When Cs₂PbGeSb₂ (Cm) is calculated with PET-MAD-S 1.6+D3(BJ) (machine-learned potential), the transverse speed of sound in a polycrystal is 1.556 km/s and the elastic Debye temperature is 151.4 K.

When a Cl_O center in spinel Mg₂VO₄ (site fraction 1/16) is calculated with r²SCAN-L, the density of states within about 0.4 eV of the Fermi level is 0.324 states/eV per atom, the spin polarisation near the Fermi level is 99.81 %, the net spin moment of the cell is 5 μB and the largest spin moment on one atom is 1.673 μB.